Computed values

Within DFT-r2SCAN, RuTiO4 [Cmmm] is found to have a net spin moment of 0.00 μB/atom.